bixbyite indium sesquioxide (Ia-3), Si<sub>O</sub> by HSE06 hybrid DFT (remark: may be too deep; an unsure finite-size correction; a charge may not be stable; the host's gap may be too narrow; a less sure level) → transition level ε(5+/6+) measured from the VBM 1.72 eV, transition level ε(5+/6+) measured down from the CBM 0.88 eV
low-density amorphous InGaZnO<sub>4</sub> (5.53 g/cm³), In atom (bonded to 4 O; to 5 O without the defect; 2.51 Å from the defect) at an O vacancy holding one H (charge -1; as H on metal; the missing O was bonded to 4 In; nearest metals In at 1.9 Å, In at 2.0 Å, In at 2.5 Å, In at 2.7 Å and Ga at 3.6 Å) by LAK on r²SCAN geometries (remark: such values missed their lab check, which had only other elements; a learned potential made the glass; metals trap two of the electrons, and in HSE06 such forms are almost never as stable as charge +1; includes a lasting rearrangement of the glass) → C_Q(¹¹⁵In) 269 MHz
amorphous SiO<sub>2</sub> surface with OH at an areal density of 4.1 nm⁻², N atom (in C4H12N2Zr; bonded to 2 C and Zr; one of 2 alike) of the adsorbed product of the step O-H* + O-Zr(NMe2)3* → (O)2Zr(NMe2)2* + HNMe2 (earlier: Zr(NMe2)4 binds at O-H and loses NMe2 as HNMe2), adsorption density 0.69 nm⁻² by HSE06 ΔSCF on r²SCAN+rVV10 geometries (remark: not checked against measurements; one small patch, and a learned potential made the glass; the surface is metastable, as it has a lower form; the product may have lower forms) → N 1s core-level shift relative to N bonded to 2 C and Zr in gas-phase Zr(NMe2)4 0.62 eV
uncovered (0001) face of ruthenium, surface Ru atom (bonded to 9 Ru, and to 2 C of the adsorbate; level with the adsorbate-free surface's top heavy atom; one of 2 alike) beside the adsorbed product of the step aniline → NHPh* + H* (aniline dissociates at a bond to H), adsorption density 0.99 nm⁻² by RPBE ΔSCF on r²SCAN+rVV10 geometries (remark: its lab check passed, but had no case like this; the product may have lower forms) → Ru 3d5/2 BE (vs. E<sub>F</sub>, one-point calibration to experiment) 279.74 eV, ΔBE(Ru 3d5/2) vs. the substrate peak -0.25 eV
clean (111) facet of Cu, bis(ethylcyclopentadienyl)ruthenium adsorbed on a full inhibitor layer of 3-hexyne (bound by hexyne → C6H9* + ½ H2; 2.7 per nm²), less one molecule per cell,, slab cell with a surface area of 1.48 nm² by rev-vdW-DF2//r²SCAN+rVV10 (remark: not checked against measurements) → E<sub>ads</sub> of the molecule (negative = bound) -0.89 eV
a-Al<sub>2</sub>O<sub>3</sub> slab with 7.2 surface OH per nm², reaction O-H* + Mo(MeCp)(CO)2(NO) → O-Mo(CO)2(NO)* + MeCpH (Mo(MeCp)(CO)2(NO) = dicarbonyl(methylcyclopentadienyl)(nitrosyl)molybdenum) at a full inhibitor layer of aniline (bound by aniline + OH* → C6H6N* + H2O; 4.5 per nm²), less one molecule per cell,, cell footprint 1.11 nm², gas pressure set to 10 Pa by transition-state theory on rev-vdW-DF2//r²SCAN+rVV10 (remark: not checked against measurements; from a constrained structure, not a true saddle; one patch of a glass that a learned potential made; the slab has a lower form; with estimated vibrations) → base-10 logarithm of the unimolecular rate constant from the adsorbed state in s⁻¹ at 250 °C -35.5
clean (110) facet of Mo, reaction GaMe3 → C3H8Ga* + H* (by C-H scission; GaMe3 = trimethylgallium) at a full inhibitor layer of butanethiol (bound by BuSH → C4H9S* + ½ H2; 5.9 per nm²), slab cell with a surface area of 1.54 nm² by optB88-vdW//r²SCAN+rVV10 (remark: not checked against measurements) → ΔE<sub>r</sub> for forming the adsorbed products from the non-interacting reactants 1.37 eV
free-standing (100) film of 8 cation layers cut from body-centred tetragonal (P42/mnm) ZnO, clean slab, indexed to a 5.5 × 5.5 × 3.3 Å bulk cell by one-shot HSE06 on r²SCAN+rVV10 orbitals and geometries (remark: this method missed its lab check; the k-mesh can miss a band edge) → ionisation energy I from bulk E<sub>v</sub> (mean of top and bottom faces) 7.17 eV
gas-phase ion-pair formation e⁻ + IrCp(thf) → Ir(thf)⁺ (rearranged) + Cp⁻ + e⁻, thf: tetrahydrofuran by ωB97M-V//ωB97X-D3(BJ) (remark: not checked against measurements; a ground state's spin is unsure) → thermochemical onset at 0 K 7.08 eV
Cu<sub>2</sub>O(100) with a bridging OH density of 5.6 nm⁻², as a model of the native oxide on Cu, reaction O-H* + CoCp2 → O-Co(C5H5)* + CpH (CoCp2 = bis(cyclopentadienyl)cobalt), slab cell with a surface area of 1.43 nm² by r²SCAN+rVV10 (remark: not checked against measurements) → ΔE<sub>r</sub> for forming the adsorbed products from the non-interacting reactants -0.20 eV
rearrangement of Ti(NH)Br<sub>2</sub>* into Ti(HBr)NBr* on the N/Ti termination of TiN(100) by harmonic transition-state theory on rev-vdW-DF2 (remark: this method missed its lab check on barriers) → log₁₀ of the forward rate constant k<sub>f</sub> (s⁻¹) at 200 °C -16.8, log₁₀ of the forward rate constant k<sub>f</sub> (s⁻¹) at 300 °C -11.5, log₁₀ of the forward rate constant k<sub>f</sub> (s⁻¹) at 400 °C -7.8, lg(k<sub>rev</sub>/s⁻¹) at 300 °C 11.8
monoclinic ZrO2 (P21/c), C on O's site, charge +3, spin 1/2, on the O site with 3 Zr at a mean 2.09 Å, about C1 symmetry, nucleus: O with 1 C at 1.38 Å and 2 Zr at 2.21 to 2.23 Å, 1.38 Å from the atom with the most spin by r²SCAN on HSE06 geometries → quadrupolar coupling constant χ of oxygen-17 -7.21 MHz, Voronoi spin population of the atom 0.104 electrons
same-side S divacancy in free-standing single-layer 1T-ZrS<sub>2</sub> by HSE06 hybrid DFT (remark: depends on the cell's size; not checked against measurements) → neutral defect formation energy (α-sulfur reference) 6.94 eV, formation energy at q = 0 under zirconium-rich conditions 1.65 eV, formation energy at q = 0 under sulfur-rich conditions 6.94 eV
amorphous Ga2O3, Ga atom (bonded to 5 O; 2.35 Å from the defect) at interstitial H (charge +1; as a hydroxyl; nearest metals Ga at 2.3 Å, Ga at 2.6 Å, Ga at 2.7 Å, Ga at 2.8 Å and Ga at 2.9 Å) by r2SCAN meta-GGA (remark: such values missed their lab check; a learned potential made the glass; includes a lasting rearrangement of the glass) → ⁷¹Ga quadrupolar coupling constant C_Q 16.2 MHz, electric field gradient asymmetry parameter 0.78
a-HfO<sub>2</sub> slab with 6.7 surface OH per nm², H2 adsorbed on a full inhibitor layer of trimethoxy(propyl)silane (bound by Si(nPr)(OMe)3 + H* → SiC5H13O2* + CH4O; 2.5 per nm²), cell footprint 1.19 nm², gas pressure set to 10 Pa by transition-state theory on ωB97M-V//r²SCAN+rVV10 (remark: r2SCAN+rVV10 missed its lab check on layers' densities and losses; one patch of a glass that a learned potential made; the reference surface relaxed to a lower form) → log10 of the equilibrium fractional coverage by the intact molecule at 250 °C, ignoring reactions -6.7
rutile SnO2 (P42/mnm), Mn on Sn's site by HSE06 hybrid DFT (remark: this method missed its lab check) → lowest charge state that is stable -1 e
clean (0001) surface of hexagonal La<sub>2</sub>O<sub>3</sub>, N atom (in C6H18HfN3; bonded to 2 C and Hf, and to La of the surface) of the adsorbed product of the step Hf(NMe2)4 → Hf(NMe2)3* + NMe2*, adsorption density 0.83 nm⁻² by r²SCAN ΔSCF on r²SCAN+rVV10 geometries (remark: not checked against measurements; the product may have lower forms; a little less sure, as it converged slowly) → N 1s binding energy minus that of N bonded to 2 C and one Hf in Hf(NMe2)4 gas -0.88 eV, screening component of ΔE<sub>B</sub>(N 1s) vs. N bound to 2 C and Hf in TDMAH vapor -0.98 eV
polar orthorhombic (Pca21) Hf<sub>0.5</sub>Zr<sub>0.5</sub>O<sub>2</sub> with Ti on 12.5% of the cation sites, 0 GPa, Hf<sub>14</sub>Zr<sub>14</sub>Ti<sub>4</sub>O<sub>64</sub> quasirandom supercell, single configuration by DFT-LDA (remark: not checked against measurements; uncertain, as one strain is very soft) → polycrystalline bulk modulus in the Hill approximation 214 GPa, shear modulus (Voigt–Reuss–Hill average) 110 GPa
Ni<sub>2</sub>Al<sub>3</sub> (P-3m1), C<sub>i</sub>, ground-state configuration, C adjacent to 1 Ni and 4 Al by r2SCAN meta-GGA (remark: rough, from a coarse k-mesh) → V<sub>rel</sub> 7.8 Å3
Si(100)-(2×1), with one OH and one H on each dimer, and every OH on the same side of the row, recoil ejection of Si(OH) from the surface, Si(OH) group with 3 Si–Si bonds to the solid and its Si at 2.04 Å below the outermost atom, launched as a whole with 8.674 eV along the outward normal, 1.18 nm² surface cell, T = 0 K, single trajectory by r²SCAN molecular dynamics → ΔPE at 101.46 fs 6.67 eV, ΔPE at 127.64 fs 7.02 eV